Computed values

At the GFN1-xTB (tight binding) level, Be1 Te1 [F-43m] (under +3.38% shear between [110] and [001]) shows a total energy per atom referenced to zero strain of 5.699 meV per atom and a τ of 2.525 GPa. At the LDA level, Mg1 O2 Sn1 [I4mm] ((100) biaxial strain, ε∥ = +1%, ε⊥ = 0) shows a minimum optical phonon frequency ω_min at the Γ point (imaginary modes negative) of 220.0 1/cm. According to evGW0@PBEsol, Bi2 Ge2 S5 [P-3m1] has a calculated band-gap energy of 0.8 eV. According to PBEsol, Cs2MoO2S2 [C2/c] (-3.6% biaxial strain in the (001) plane, other dimensions held) has a minimum optical phonon frequency ω_min at the Γ point (imaginary modes negative) of 26.32 1/cm, an average high-frequency dielectric constant of 3.716 and a long-wavelength refractive index n∞ averaged over polarisation directions of 1.928. According to HSE06, Cl4 Mo1 O1 Tl1 [C2] (-0.75% (100) biaxial strain) has a largest on-site spin moment of 0.858 μ_B. According to HSE06, In3Al3Sb2As4 [P3m1] has a CBM effective mass of 0.07 m0. At the r2SCAN level, Fe6 Ge1 Zn1 [P4/mmm] (+1.6% (001) biaxial strain) shows a N(E) within ~0.2 eV of EF of 0.446 states/eV per atom, a spin polarization ratio near the Fermi energy of -39.50 %, a largest on-site spin moment of 2.701 μ_B, a total energy per atom referenced to zero strain of 2.432 meV per atom and an average in-plane stress (tensile positive) of 1.280 GPa. At the revTPSS level, Cu1 H2 Zr2 [I4/mmm] (lattice fixed to that of Zr2PdH2) shows a N(E) within ~0.2 eV of EF of 0.702 states/eV per atom. At the r2SCAN level, K1 Li2 S1 Sb1 Se3 [Cm] shows a mean Se–neighbor distance (3 nearest neighbors) of 2.603 Å and a mean S–neighbor distance (3 nearest neighbors) of 2.471 Å. According to MACE-MPA-0 (machine-learned potential), RhGeO4 [Cmmm] (+2% uniaxial strain along [010], other dimensions held) has a minimum optical phonon frequency ω_min at the Γ point (imaginary modes negative) of 92.59 1/cm. According to PBEsol, K2Na2ThS4 [C2/m] has an atomic volume of 29 Å3/atom. According to HISS, Mo2 S8 V1 W1 [P-6m2] (lattice fixed to that of WHfMo2S8) has a largest on-site spin moment of 1.202 μ_B. At the HSE06 level, ScAl2 [P63/mmc] shows a calculated band-gap energy of 0.0 eV. As measured, ScAl2 (C15 (Cu2Mg type), Fd-3m) has a band gap of 0 eV (a metal, no gap). At the HLE17 level, Mg1 Mn3 S1 Se1 Te2 [Pm] (lattice fixed to that of MgCd3SeSTe2) shows a magnetic moment of 1.9 Bohr magnetons per atom. According to AM05, Ga3P2As [Pmm2] has a calculated minimum direct energy gap of 1.281 eV. At the DSH level, Au2 O2 Sr1 [I41/amd] shows a calculated band-gap energy of 3.1 eV. At the HSE06 level, Al1 Ga1 N5 Sc3 [I4mm] (lattice fixed to that of Sc3InAlN5) shows an average nearest-neighbor distance of 2.150 Å and a ⟨dNN⟩ (Ga site, 6-fold coordination) of 2.234 Å. According to PBEsol+DMFT, ZrPtNi4 [F-43m] (at 2.5 GPa) has a largest persistent d-electron local moment in the paramagnet of 0.155 μ_B, a maximum instantaneous local moment of a d shell of 1.025 μ_B and a mass enhancement factor of 1.551. At the r2SCAN+rVV10 level, S1 Zn1 [P3m1] (-2% (11-20) biaxial strain) shows a total energy per atom referenced to zero strain of 6.985 meV per atom and an average in-plane stress (tensile positive) of -2.889 GPa. According to r2SCAN, Ca1 Na1 S2 Tl1 [C2/m] has a ⟨dNN⟩ (Ca site, 4-fold coordination) of 2.845 Å. At the HISS+SOC level, Cd1 Cl6 K1 Rb1 Sn1 [R3] shows an atomic volume of 30 Å3/atom. According to TM, PdPtH6 [R-3] (-1.6% biaxial strain in the (10-10) plane) has an atomic volume of 8 Å3/atom. According to MACE-MPA-0 (machine-learned potential), Co1 Mo3 Rh2 [P-6m2] (remark: without LO-TO splitting) has an ω_max(Γ) of 198 1/cm. According to PBEsol, Ca3 Ga6 Li1 Ru2 [R3m] has an atomic volume of 18 Å3/atom.